First-principles data

When Ga2AlN3 in I-4m2 (+1.6% [110] uniaxial strain, lateral dimensions fixed) is calculated with PET-OMAD-S (machine-learned potential), the E_strain is 2.389 meV/atom and the uniaxial normal stress (compression negative) is 4.276 GPa.

We ran DFT-LDA on CaS2 in I4/mcm and found that its ΘD (elastic) is 465.8 K.

We ran DFT-LDA on Pt3Al in Pm-3m (remark: without LO-TO splitting) and found that its highest Γ-point phonon frequency is 225 cm^-1.

We ran DFT (r2SCAN) on TaNb in Cmme and found that its density is 12.60 g/cc, its average distance from each atom to its closest neighbor is 2.857 angstrom, its cell parameter a is 3.307 angstrom, its b-axis lattice constant is 4.671 angstrom, its length of lattice vector c is 9.343 angstrom and its average Nb-site bond length (14 nearest neighbors) is 3.054 angstrom.